Formula & Space group & System & Method & Remark & Result \\
\hline
(0001)-oriented α-Al2O3 with a hydroxylated surface (15.3 bridging OH sites/nm²) & - & band of the bend of CH bonded to two C and Hf (mixed with the bend of OH bonded to two Al; the 6th highest in wavenumber of 8 such; one mode per cell) at the reacting site after the step O-H* + Hf(MeCp)2Me(OMe) → O-Hf(MeCp)2(OMe)* + CH4, 1.4 nm² supercell & r²SCAN+rVV10 & not checked against measurements; the product may have lower forms & surface-normal component of the infrared intensity per cell 0.9 km/mol \\
InGaZnO4 (indium gallium zinc oxide) & P2/m, No. 10 & Hf(In)-V(Ga), cation-ordered structure, lowest-energy configuration for each charge state & HSEsol & not checked against measurements & trace of the relaxation volume tensor for q = -2, E_F at the VBM 1.2 Å³; relaxation volume at charge -2, Fermi level at the bottom of the conduction band -6.1 Å³; strain derivative of the defect formation energy, dE_f/dε, for biaxial tension in the (001) plane, q = -2, E_F at the VBM -235 meV/%; slope of defect formation energy vs. tensile strain, uniaxial stress along [100], charge -2, Fermi level at the valence band edge -32 meV/% \\
Σ19 (331)[1-10] symmetric tilt grain boundary in fcc Cu & - & - & LAK + Landauer transport & the same calculation in r2SCAN missed its lab check & areal resistance 0.265 fΩ m²; average probability of electron reflection 23.4 %; ballistic Landauer conductance per unit area 0.8839 ×10¹⁵ S/m² \\
fragmentation of gaseous MoO(NH2) into MoO and NH2⁻ upon electron capture & - & - & CCSD(T)//ωB97X-D3(BJ) & not checked against measurements; some of this molecule's thresholds have a large triples correction & thermochemical reaction threshold ΔE(0 K) 3.33 eV \\
gas-phase ion-pair formation e⁻ + Ir(NMe2) → Ir⁻ + NMe2⁺ + e⁻ & - & - & B2GP-PLYP-D3(BJ)//ωB97X-D3(BJ) & not checked against measurements; a ground state's spin is unsure; the ion is taken intact, though it has a lower isomer & thermochemical reaction threshold ΔE(0 K) 10.25 eV \\
orthorhombic Hf0.5Zr0.5O2(100) on amorphous SiO2 & - & O atom (bonded to 1 Si at 1.61 Å and 1 Hf at 2.10 Å with an angle of 128°; 4.9 Å from the defect's centre; 0.7 Å into the amorphous SiO2 from the interface) at an O vacancy (charge 0; 0.4 Å into the orthorhombic Hf0.5Zr0.5O2 from the interface) in a stack & r²SCAN ΔSCF on HSE06 geometries & atoms' shifts narrowly missed their lab check; one small model of the interface; the alloy is an ordered stand-in; includes this model's interface dipole & core-level O 1s binding-energy shift (relative to the mean line inside the orthorhombic Hf0.5Zr0.5O2 without the defect) -0.20 eV \\
reaction Zn(C2H5)* + H* → Zn* + C2H6* on Ru(0001) precovered with 11.8 O per nm² & - & 1.02 nm² surface supercell & rev-vdW-DF2 & this method puts whole depositions too far uphill & reaction energy relative to isolated adsorbed species, without coadsorbate interactions 0.17 eV \\
hydrogenated amorphous silicon carbonitride (SiCN:H) with 39% H (modelled as Si36N22C28H54) & - & reaction Si-CH3 + H2S → Si-SH + CH4 of one molecule with one Si-CH3 bond, at one 1.87 Å bond picked as typical, with the attacked Si bonded to 1 H and 3 C, and the leaving C to 3 H and 1 Si at angles of 105°, 113° and 114° to the bond & r²SCAN on r²SCAN+rVV10 geometries & not checked against measurements; the glass is a bond-switching model & relative energy ΔE of the reactant complex (free gas + empty glass = 0) 0.01 eV \\
TS for the homogeneous vapor-phase exchange of ligands that converts BCl3 and SiH(CH3)3 into BHCl2 and SiCl(CH3)3 & - & singlet pathway & ωB97X-D3(BJ) & - & r(B–Cl) for the bond being broken 1.90 Å; MBO of the breaking B–Cl bond 0.88; r(Si–H) for the bond being broken 1.79 Å; MBO of the breaking Si–H bond 0.36; interatomic distance R(B-H) of the incipient bond 1.24 Å; Mayer bond order of the developing boron–hydrogen bond 0.59 \\
fluorinated m-ZrO2(-111) with 18.0 F/nm² & - & reaction Zr* + 4 F* + 4 HNMe2(g) → Zr vacancy + Zr(NMe2)4(g) + 4 HF(g) at a top Zr atom (originally bonded to already come out onto the surface, 6.4 Å from its site, and has 6 F), reconstructed surface, 1.33 nm² cell & RPBE//r²SCAN+rVV10 & r2SCAN+rVV10 missed its lab check on which materials etch; the surface has many rebuilt forms, and lower ones may exist; the surface is metastable, as it has a lower form & net reaction energy per atom removed 6.24 eV \\
missing O atom near the interface of amorphous SiO2 with amorphous InGaZnO4 & - & interface 2, depth 3.0 Å into a-SiO2, first shell of 2 Si, Fermi energy at the a-InGaZnO4 VBM, molecular O2 as reference & DFT (r2SCAN) & one site in one model; not checked against measurements & ΔH_f (q = +1) 4.36 eV; ΔH_f (q = 0) 6.02 eV \\
TiO2:In (rutile, 2 In_Ti + 1 V_O in 12 f.u.) & - & lowest arrangement found, stress-free, space group Pm, the ideal rutile cell's axes a ≤ b, single domain at 0 K and fixed strain & DFT (PBEsol) & the same calculation in r2SCAN+rVV10 missed its lab check; the rutile cell can't hold a distortion that may lower it; the cell is polar, so this may be a frozen ferroelectric's response; undoped rutile TiO2 comes out much too soft & average total (electronic + ionic) dielectric constant 57.5; static dielectric constant along a 49.6; static relative permittivity along the b axis 49.6; ε_c(0) 73.4 \\
freestanding (010)-oriented ZrO2 thin film 6 cation layers thick, cut from the ferroelectric orthorhombic Pca2_1 phase & - & polar along c, each face carrying 1 H2O per 27 Å² surface cell & r²SCAN+rVV10 & not checked against measurements; sensitive to the arrangement of H; the k-mesh can miss a band edge & χ (bulk CBM, two-surface average) 2.53 eV \\
gas-phase reaction SiH3(NEt2) → SiH3 + NEt2 & - & - & PBE0-D3(BJ) & not checked against measurements & reaction enthalpy for bond cleavage at 298 K 347.7 kJ/mol; entropy change of the reaction at 298 K and 1 bar 165 J/(mol K) \\
a-InGaZnO (In:Ga:Zn = 4:2:3) & - & O atom (bonded to 3 In and 1 Zn; 3.21 Å from the defect) at interstitial H (charge +1; as a hydroxyl; nearest metals In at 2.7 Å, Ga at 2.7 Å, In at 2.8 Å, In at 2.8 Å and Ga at 3.2 Å) & LAK on r²SCAN geometries & such values missed their lab check; a learned potential made the glass & electric quadrupole coupling constant C_Q of the O-17 nucleus 2.23 MHz \\
Ca-substituted perovskite BaTiO3 (4 Ca on Ba sites per 8 formula units) & - & one quasi-random cell, stress-free, space group Pmm2 & r²SCAN+rVV10 & not checked against measurements & ⟨Ba–X⟩ bond length 2.788 Å; length of the shortest bond to any barium atom 2.633 Å; Ba effective coordination number 11.0; maximum atomic displacement of Ba relative to its ideal position 0.13 Å; ⟨Ca–X⟩ bond length 2.563 Å; length of the shortest bond to any calcium atom 2.374 Å \\